First-principles data

P substituting for Sc at the Σ3 (112)[1-10] symmetric tilt grain boundary in L12 Al3Sc, boundary loaded with 0.61 solute atoms per nm² by LAK + Landauer transport (remark: the same calculation in r2SCAN missed its lab check on pure metals' clean boundaries; may not be converged) → excess specific resistance relative to the clean boundary 0.050 fΩ m², specific resistance 1.82 fΩ m², mean electron reflection probability 50.5 %, Landauer conductance divided by cross-sectional area 0.2776 ×10¹⁵ S/m²
amorphous organosilica (SiCOH) with a quarter of its siloxane linkages replaced by Si-CH2-Si (represented by Si32C16O48H32), one HF molecule by transition-state theory on r2SCAN+rVV10 (remark: not checked against measurements; the glass is a bond-switching model; uncertain by an order of magnitude or more; a real film may be far more permeable) → 5-cell median of log₁₀ permeability at 200 °C in the dilute limit, with permeability in mol·m/(m²·s·Pa) -13.4, 5-cell median of log₁₀ permeability at 400 °C in the dilute limit, with permeability in mol·m/(m²·s·Pa) -13.9